Computed values

crystal	symmetry	method	remark	mean atomic volume [A^3/atom]
SrCaMg6	P4/mmm	DFT (r2SCAN)	-	27
Ga2Al	P4/mmm	GAM	doubtful: it relaxed to a cell whose proportions differ from the given one's by over 8%	18
Ca3Bi3As2PS3	Cm	hybrid DFT (HSE06)	-	25
Hg3STe2	Cmc2_1	DFT (r2SCAN)	-	32
MgAs2P2	P2_1/c	DFT (r2SCAN)	-	22
Li2H6S3O	Cm	HSE06+D3	-	14
Ni-Ag-Cu compound NiAg2Cu4	R3m	DFT-PBEsol	-	13
Ba4Cd2AsP3	Cm	PET-OMat-S (machine-learned potential)	-	32
ZrMoS2Te2	Cm	r2SCAN+D3(BJ)	-	24
SrNi2Si	Pmmn	DFT-PBEsol	-	18
Al-Nb-W compound AlNb2W5	Pm	DFT-PBEsol	-	16
Sc2C (scandium carbide)	R-3m	DFT (r2SCAN)	-	18